| crystal | symmetry | case | method | surface energy per unit area [J/m²] |
|---|---|---|---|---|
| V3AlC2 | P6_3/mmc | (20-21) surface plane | r²SCAN | 2.34 |